DFT results

When C8H20AuF6N4P (C2/m) (at 2 GPa) is calculated with rVV10 (remark: doubtful), the mean electron effective mass is 1.62 m_e.
When LiRhS2 (R-3m) is calculated with PBEsol (remark: doubtful), the mean electron effective mass is 0.73 m_e.
We ran HSE06 on O5SrV2 (Pmmn) and found that its mean electron effective mass is 1.70 m_e.
We ran vdW-DF-cx on GaInSe3TeZn (P1) (P1 order with 67% unlike pairs) and found that its mean electron effective mass is 0.13 m_e.
When indium sesquioxide (C2/m) is calculated with PBEsol, the mean electron effective mass is 0.12 m_e. As measured, In2O3 (Ia-3) has an electron mass of 0.3 m_e (density-of-states).
We ran LDA on C7H3ClN2O2 (P-1) (at 3 GPa) (remark: doubtful) and found that its mean electron effective mass is 5.53 m_e.
When Se4SrY2 (P2/m) is calculated with WC, the mean electron effective mass is 0.39 m_e.
We ran HSE06 on wurtzite BP (P63mc) (+2.25% shear strain between [1-100] and [11-20]) (remark: doubtful) and found that its mean electron effective mass is 0.30 m_e. When unstrained BP (zincblende, F-43m) is measured, the electron mass is 0.67 m_e (300 K).